Calculated properties

Ti₄CrN₄ in #87 | rVV10 (remark: doubtful: it includes the strain energy of another functional's geometry) | E_f: -1.5 eV/atom
Mg₂Cd₆S₇Se in #156 | GGA-PBEsol | E_f: -0.8 eV/atom
Co2Pt5Pd3Si5 in R3m | GGA-PBEsol | E_f: -0.2 eV/atom
Ge₅STe₄ in #166 | MACE-MPA-0 (machine-learned potential) | E_f: -0.1 eV/atom
TiPdCuIn in F-43m | PET-OMat-S (machine-learned potential) | E_f: -0.4 eV/atom
RbAlS₂ in #15 | HSE | E_f: -1.4 eV/atom
vanadium-gallium in #194 | GGA-PBEsol | E_f: -0.1 eV/atom
WSn3S7Te in Pm | r2SCAN+rVV10 | E_f: -0.4 eV/atom